First-principles data

reaction Ru(C2H5)Cp(CO)2* + H* → RuCp(CO)2* + C2H6* on Ru(10-15) by rev-vdW-DF2 (remark: a much lower path may exist) => dTS(Ru-C), breaking bond 2.25 Å, C-H bond length in the transition state (forming bond) 1.76 Å, abs(ν_imag) at the TS, rigid slab 264 cm-1, net atomic Bader charges summed over the adsorbate in the transition state -0.64 e, ZPE correction to the forward barrier 0.14 eV